Computed values

crystal	space group	system	method	remark	result
CH₃CH₂CH₂CH₃* → CH₃CH₂CH₂CH₂* + H* on the Al-terminated θ-CuAl₂(001) surface	-	-	r2SCAN+rVV10//rev-vdW-DF2	not checked against measurements	reaction energy for separately adsorbed reactants and products 0.39 eV
clean RuAl(110) surface	-	surface Ru atom (bonded to H, 6 Al and 4 Ru, and to Si of the adsorbate; 0.2 Å above the adsorbate-free surface's top heavy atom) beside intact adsorbed SiH3, coverage 1.00 per nm²	PBEsol ΔSCF on r2SCAN+rVV10 geometries	its lab check passed, but had no case like this; partly dissociated, with a bond stretched by over 18%; at best metastable, as a reacted form is lower	ΔBE(Ru 3d5/2) vs. the substrate peak 0.27 eV
bare Cu(111)	-	reaction CH3O3S* + H2O → MeSO3H + OH* at a full inhibitor layer of methanesulfonic acid (bound by MeSO3H → CH3SO3* + ½ H2; 5.4 per nm²), 1.48 nm² cell	rev-vdW-DF2//r2SCAN+rVV10	r2SCAN+rVV10 missed its lab check on layers' densities and losses; other bonds change too	saddle-point energy relative to the isolated reactants 0.23 eV; E(adsorbed products) − E(separated reactants) -0.21 eV; energy of the separated products relative to the separated reactants 0.70 eV; energy cost of desorbing the volatile by-product 0.91 eV
W(110)/a-Al₂O₃/W(110) stack with 6.2 extra O atoms per nm²	-	interstitial O (3.3 Å into the electrode from the electrode's outer plane; nearest its centre are O at 0.0 Å, W at 2.0 Å and W at 2.0 Å) in a stack	PBEsol on r2SCAN geometries	atoms' shifts narrowly missed their lab check; one small model of the interface; the stack has a lower, rebuilt form	initial-state W 4f BE shift due to the defect for the atom with the 3rd highest of 3 distinct values 2.0 Å from its center -0.01 eV; defect-induced W 4f BE shift without final-state effects (one atom 2.0 Å from the defect center, 2nd highest signed value of the 3 site types there) 0.06 eV; defect-induced initial-state W 4f binding-energy shift for one atom 2.0 Å from the defect center (highest value among 3 site types at that distance) 0.24 eV; defect-induced initial-state ΔE_B(W 4f) for one atom at a distance of 2.1 Å from the defect center 0.26 eV; mean defect-induced chemical shift of the tungsten 4f binding energy (initial state, 2 atoms at 2.6 Å from the defect centre) 0.14 eV; defect-induced W 4f XPS binding energy shift in the initial-state approximation for the one atom of the lower-valued of 2 types located 3.2 Å from the center of the defect -0.03 eV
loss of one H atom from adsorbed CH₃CH₂CH₂ to the Mo(111) surface, leaving CH₃CHCH₂* and H*	-	-	r2SCAN+rVV10//rev-vdW-DF2	the same calculation in rev-vdW-DF2 missed its lab check	transition-state energy relative to the adsorbed reactant 0.44 eV
cubic GaAs	F4̄3m, cubic	Zn_Ga substitutional defect at a 90° Shockley partial with As core, Burgers vector 1/6⟨112⟩, line along ⟨110⟩, glide plane (111), core structure: glide set, with the double-period reconstruction, one defect per 16.0 Å of line	dielectric-dependent r2SCAN hybrid on r2SCAN geometries	the same calculation in r2SCAN missed its lab check in Si; includes the potential of a charged line, which depends on the cell	dislocation binding energy of the defect with charge -1, positive if attractive 0.57 eV
gaseous BiMe3	-	name: trimethylbismuth	ωB97X-D3(BJ)	-	q_Hirshfeld(Bi) 0.33 e; sum of Hirshfeld atomic charges within each CH3 ligand -0.11 e
gas-phase dissociation SiEtCl2 → SiCl2 + C2H5	-	-	ωB97M-V//ωB97X-D3(BJ)	not checked against measurements	BDE at 0 K 1.75 eV
single gas-phase pair of neutral Al and Se atoms	-	lowest electronic state found, relative to the separate atoms	scalar-relativistic Hartree-Fock	not checked against measurements	interaction energy ΔE_int at 2 Å -1.908 eV
AlN(10-10), with one OH on each top Al and one H on each top N, after adsorbing 2.2 HCl per nm²	-	reaction HCl(g) → HCl(surface, split or whole), 0.93 nm² cell	r2SCAN+rVV10	not checked against measurements; a rebuilt layer, which a real surface needn't reach; the starting surface has a lower form	ΔE_r averaged over coverage from 0 to this value -1.18 eV; mean ΔE_rxn from 1.1 nm⁻² up to this coverage -1.54 eV
rutile TiO₂ with 2 Ga_Ti and 1 V_O per 8-f.u. cell	-	lowest arrangement found, (101) film clamped to the lattice of MoO2, space group P1, the ideal rutile cell's axes	PBEsol on r2SCAN+rVV10 geometries	not checked against measurements; for one orientation of the dopants	mean Z*_aa(Ga) 3.06 e; average Ga Born charge Z* parallel to b 3.30 e; average dynamical effective charge of gallium in the c direction 4.00 e; mean Z*_aa(Ti) 4.96 e; average Ti Born charge Z* parallel to b 5.55 e; average dynamical effective charge of titanium in the c direction 6.41 e
reaction Rh(acac)(cod)* → Rh(CH3C(O)CHC(CH2)O)(cod)* + H* on Rh(111) precovered with 5.7 NH per nm²	-	1.57 nm² cell, acac: acetylacetonate, cod: 1,5-cyclooctadiene	RPBE//rev-vdW-DF2	the reactant is unbound in this method, so this means little	transition-state energy relative to the adsorbed reactant 3.20 eV
interstitial H near the interface of nitrided SiO2 on 4H-SiC(11-20)	-	3.8 Å into the amorphous SiO2 from interface 2, bonded to 1 N at charge +1, bonded to 1 Si at charge -1	HSE	one site in one model; one charge is only metastable; its depth differs with its charge; this method missed its lab check; includes rebonding	mass-weighted structural difference between the equilibrium geometries in charge states +1 and 0 4.2 amu^½ Å
interstitial hydrogen near the interface between amorphous Al₂O₃ and the underlying amorphous In₃GaZn₂O₈	-	0.5 Å into the amorphous In3GaZn2O8 from interface 1, bonded to 1 O at charge +1, bonded to 1 Ga + 1 Zn at charge -1	HSE	one site in one model; one charge is only metastable; this method missed its lab check	ε(+1/-1) − E_VBM, a-Al₂O₃ 3.70 eV; CTL (+1/-1) depth below the a-Al₂O₃ CBM 1.74 eV
gaseous CH2=C=CH2	-	name: allene	binary-encounter-Bethe (BEB) theory on Hartree-Fock orbitals with an ωB97M-V threshold	not checked against measurements	total electron ionization cross section at 12 eV 0.543 Å²; total electron ionization cross section at 15 eV 1.34 Å²; total electron ionization cross section at 20 eV 2.71 Å²; total electron ionization cross section at 30 eV 4.92 Å²; total electron ionization cross section at 50 eV 6.75 Å²; total electron ionization cross section at 70 eV 7.10 Å²
alpha-quartz SiO₂	-	Mg_Si–C_O pair, charge 0, spin 1, about C1 symmetry, nucleus: Mg with 4 O at 1.84 to 2.21 Å, part of the defect, 2.84 Å from the atom with the most spin	DD-PBE0 on HSE06 geometries	the ground state is unsure	²⁵Mg NQCC -22.2 MHz; spin density integrated over the atom's Voronoi cell 0.007 electrons